{"compound": "zinc-blende GaAs", "space_group": "F-43m", "system": "Zn on Ga's site next to a vacancy of As, net spin 1 μB at charge +1 and 0 μB at charge 0, in a metastable form at charge 0", "method": "DD-r²SCAN", "remark": "one charge is never the lowest (negative U); one vibration describes it poorly; such values missed their lab check", "effective vibrational quantum ħΩ at charge +1 along the generalized coordinate Q between charge states +1 and 0 [meV]": 9, "HR factor, q = 0, starting at the q = +1 geometry": 57, "effective vibrational quantum ħΩ at charge 0 along the generalized coordinate Q between charge states +1 and 0 [meV]": 12, "emission linewidth at 0 K for electron capture by the +1 charge state [eV]": 0.14}